compound	space group	case	functional	remark	result
NbPt	Pmma	+5.4% shear strain between [010] and [001]	HSE06	-	density of electronic states g(E) within roughly 0.2 eV on either side of the Fermi level 0.620 states/eV per atom; Fermi velocity averaged over the Fermi surface 5.044 10⁵ m/s; strain energy per atom 8.841 meV/atom; σ_shear 3.020 GPa
Sc₂AsSe	P6₃/mmc	-	LDA	-	density of electronic states g(E) within roughly 0.2 eV on either side of the Fermi level 0.508 states/eV per atom
CoFe₂	P3̄m1	-1.5% biaxial strain in the (0001) plane	HSE06	-	density of electronic states g(E) within roughly 0.2 eV on either side of the Fermi level 0.251 states/eV per atom; spin polarization near the Fermi level -18.25 %; maximum spin magnetic moment on a single atom 3.173 Bohr magnetons; strain energy per atom 5.773 meV/atom; mean in-plane stress (negative in compression) -5.477 GPa
PdZnP	F4̄3m	-	WC	-	density of electronic states g(E) within roughly 0.2 eV on either side of the Fermi level 0.435 states/eV per atom; Fermi velocity averaged over the Fermi surface 7.118 10⁵ m/s
CuScHf	P4/nmm	on the lattice of HfTiCu	HSE06	-	density of electronic states g(E) within roughly 0.2 eV on either side of the Fermi level 0.447 states/eV per atom; spin polarization near the Fermi level 4.54 %; maximum spin magnetic moment on a single atom 0.414 Bohr magnetons
CrSrGe	P4/nmm	-	PBEsol+SOC	not the ground state	density of electronic states g(E) within roughly 0.2 eV on either side of the Fermi level 0.675 states/eV per atom; maximum spin magnetic moment on a single atom 2.649 Bohr magnetons; largest orbital moment magnitude on any atom 0.011 Bohr magnetons
Zn₂Ag₃Ca	P6/mmm	-	PBEsol	-	density of electronic states g(E) within roughly 0.2 eV on either side of the Fermi level 0.344 states/eV per atom; Hill-averaged shear modulus G_H 33.43 GPa; isotropic Young's modulus in the Voigt–Reuss–Hill (VRH) scheme 88.27 GPa; elastic tensor component C11 118.4 GPa; elastic tensor component C12 53.70 GPa; elastic tensor component C13 65.96 GPa
Ni₃Cd₂Si	R3̄m	-	rVV10+SOC	-	density of electronic states g(E) within roughly 0.2 eV on either side of the Fermi level 0.407 states/eV per atom
NbV2Zn3	C2/m	on the lattice of NbV2Al3	HSE06	-	density of electronic states g(E) within roughly 0.2 eV on either side of the Fermi level 0.511 states/eV per atom
MnFe2ZnN	P4/mmm	-1% biaxial strain in the (110) plane	PBEsol+SOC	-	density of electronic states g(E) within roughly 0.2 eV on either side of the Fermi level 1.185 states/eV per atom; maximum spin magnetic moment on a single atom 2.496 Bohr magnetons; largest orbital moment magnitude on any atom 0.061 Bohr magnetons
Al₃CuNiRu	P4mm	-	HSE06	-	density of electronic states g(E) within roughly 0.2 eV on either side of the Fermi level 0.251 states/eV per atom; Hill-averaged shear modulus G_H 84.16 GPa; isotropic Young's modulus in the Voigt–Reuss–Hill (VRH) scheme 214.7 GPa; elastic tensor component C11 267.3 GPa; elastic tensor component C12 120.4 GPa; elastic tensor component C13 120.3 GPa
AgCsFr₂F₆	Fm3̄m	-	WC	-	density of electronic states g(E) within roughly 0.2 eV on either side of the Fermi level 0.911 states/eV per atom
CuIrHf	Cmcm	-	r2SCAN+rVV10	-	density of electronic states g(E) within roughly 0.2 eV on either side of the Fermi level 0.543 states/eV per atom
Y₂BaO₂	I4/mmm	-	PBEsol	-	density of electronic states g(E) within roughly 0.2 eV on either side of the Fermi level 0.658 states/eV per atom; Hill-averaged shear modulus G_H 18.32 GPa; isotropic Young's modulus in the Voigt–Reuss–Hill (VRH) scheme 46.72 GPa; elastic tensor component C11 84.77 GPa; elastic tensor component C12 11.93 GPa; elastic tensor component C13 17.87 GPa
Ti2Ag2NiCuZn2	P-4m2	-	PBEsol	-	density of electronic states g(E) within roughly 0.2 eV on either side of the Fermi level 0.672 states/eV per atom; Hill-averaged shear modulus G_H 31.04 GPa; isotropic Young's modulus in the Voigt–Reuss–Hill (VRH) scheme 86.84 GPa; elastic tensor component C11 223.4 GPa; elastic tensor component C12 69.32 GPa; elastic tensor component C13 137.3 GPa
AlWC₂	P3m1	-	TM	-	density of electronic states g(E) within roughly 0.2 eV on either side of the Fermi level 0.434 states/eV per atom; Fermi velocity averaged over the Fermi surface 3.141 10⁵ m/s
Cd₂OTe	I4̄2d	+1.5% biaxial strain in the (001) plane	PBEsol	-	density of electronic states g(E) within roughly 0.2 eV on either side of the Fermi level 0.151 states/eV per atom; strain energy per atom 1.007 meV/atom; mean in-plane stress (negative in compression) 0.447 GPa
Cu₇Si	Fm3̄m	-1% uniaxial strain along [110]	HSE06	-	density of electronic states g(E) within roughly 0.2 eV on either side of the Fermi level 0.225 states/eV per atom; strain energy per atom 0.639 meV/atom; applied uniaxial stress (σ > 0 for tension) -1.666 GPa
NiB₄	R3̄m	+2% biaxial strain in the (0001) plane	LDA	-	density of electronic states g(E) within roughly 0.2 eV on either side of the Fermi level 0.180 states/eV per atom; strain energy per atom 7.361 meV/atom; mean in-plane stress (negative in compression) 8.308 GPa
SnScTe	P4/nmm	-0.5% biaxial strain in the (001) plane	HSE06	-	density of electronic states g(E) within roughly 0.2 eV on either side of the Fermi level 0.346 states/eV per atom; strain energy per atom 0.681 meV/atom; mean in-plane stress (negative in compression) -0.863 GPa
gamma-CuTi-type TiAg	-	-	LAK	-	density of electronic states g(E) within roughly 0.2 eV on either side of the Fermi level 0.445 states/eV per atom
IrMo₂Si₃	P4/mmm	+3% biaxial strain in the (110) plane	SCAN	-	density of electronic states g(E) within roughly 0.2 eV on either side of the Fermi level 0.636 states/eV per atom; strain energy per atom 22.68 meV/atom; mean in-plane stress (negative in compression) 8.119 GPa
Lu₂MgN	P6₃/mmc	on the lattice of MgSc2N	rev-vdW-DF2	-	density of electronic states g(E) within roughly 0.2 eV on either side of the Fermi level 0.900 states/eV per atom
Mo₃NbHf	R3m	-	LAK	-	density of electronic states g(E) within roughly 0.2 eV on either side of the Fermi level 0.653 states/eV per atom